Simulation summary

- Ga2Te2ClI, sheet, +0.75% biaxial strain in its plane: rSCAN (remark: doubtful) CBM depth below vacuum 4.4 eV
- CsKFe4As4 (space group Cmmm), -2.25% uniaxial strain along [100]: rSCAN magnetic moment per atom 0.6 μB per atom
- PbCdTe2 (space group R-3m), +1.2% [0001] uniaxial strain: GGA-PBE electronic DOS in a window of about ±0.2 eV centered on the Fermi energy 0.086 states/eV per atom
- ordered Hf0.5Zr0.5Se2, 2D sheet, +2.4% in-plane uniaxial strain perpendicular to the shortest lattice vector, other dimensions fixed: GGA-PBE (remark: doubtful) average electron effective mass 0.32 m_e
- K4ZnP2 (space group C222_1), (001) biaxial strain, ε = +1.5%: r²SCAN E_strained − E_unstrained 1.578 meV atom⁻¹, average in-plane stress (σ_xx + σ_yy)/2 (tensile > 0) 0.607 GPa
- AuAlCl4 (space group C2/m): PET-OMAD-S+D3(BJ) (machine-learned potential) (remark: without LO-TO splitting) maximum zone-center phonon frequency (no LO-TO splitting) 399 cm-1
- NbMo (space group Pm-3m): MACE-MPA-0 (machine-learned potential) energy relative to the Cmmm ordering -44.32 meV atom⁻¹
- TaSi3C2Ge2 (space group P3m1): rVV10 mass density 5.745 g cm⁻³, average nearest-neighbor distance 2.154 Å, lattice parameter a 3.044 Å, lattice parameter c 15.65 Å, first-shell ⟨d⟩ at the Ta site 2.122 Å
- NbRu (space group P-6m2), keeping the NbCu lattice: r²SCAN electronic DOS in a window of about ±0.2 eV centered on the Fermi energy 1.190 states/eV per atom, mean Fermi velocity ⟨v_F⟩ 4.471 10⁵ m/s
- Cd3B2Sn3C2 (space group P-6m2): GGA-PBE enthalpy of formation 0.9 eV/atom
- SrPbO2 (space group R-3m), at 4 GPa: GGA-PBE cell volume per atom 17 Å3/atom
- BaAl2TiO6 (space group P4/mmm): MACE-MPA-0+D3(BJ) (machine-learned potential) enthalpy of formation -2.8 eV/atom
- ordered Ta0.5Nb0.5WSe4 (space group Pmm2), +1.6% biaxial strain in (010), no Poisson relaxation: rev-vdW-DF2 E_strained − E_unstrained 6.766 meV atom⁻¹, average in-plane stress (σ_xx + σ_yy)/2 (tensile > 0) 3.207 GPa
- dizinc stannate (space group Pbam), (001) biaxial strain, ε = +0.5%: GGA-PBE E_strained − E_unstrained 0.360 meV atom⁻¹, average in-plane stress (σ_xx + σ_yy)/2 (tensile > 0) 1.177 GPa
- platinum disulphide (space group Pa-3): r²SCAN (remark: doubtful: it includes the strain energy of another functional's geometry) total energy with respect to the P63mc structure 280.8 meV atom⁻¹
- Ru5Cu3 (space group Im-3m), at 4 GPa: GGA-PBEsol magnetic moment per atom 0.4 μB per atom